First-principles data

Crystal & Space group & Theory & Result \\
\hline
V$_{2}$Fe intermetallic & Cmcm & DFT (r2SCAN) & K$_{0}$ 237 GPa \\
chalcopyrite GaAgTe$_{2}$ & - & PET-OMAD-S (machine-learned potential) & G$_{H}$ 17.34 GPa; VRH Young's modulus 46.22 GPa; c$_{11}$ 61.88 GPa; c$_{12}$ 39.33 GPa; c$_{13}$ 38.42 GPa; c$_{33}$ 57.93 GPa \\